formula, case, method, remark, result
the reaction HCOOH* → HCO* + OH* on Mo(110) precovered with 2.9 (CH3)3CN per nm², 1.75 nm² cell, optB88-vdW//rev-vdW-DF2, the same calculation in rev-vdW-DF2 missed its lab check on clean surfaces' barriers, "transition-state energy relative to the adsorbed reactant 0.28 eV; E_a,rev (from separately adsorbed products) 1.79 eV"
SiH₃Cl* → SiH₂Cl* + H* on a NiSi(111) slab (Ni/Si-terminated) with a preadsorbed Cp coverage of 1.9 nm⁻², periodic surface cell of 1.54 square nanometres, r2SCAN+rVV10//rev-vdW-DF2, the same calculation in rev-vdW-DF2 missed its lab check on clean surfaces' barriers; an adsorbed state may be short-lived; the surface itself rearranges, transition-state energy relative to the adsorbed reactant 0.15 eV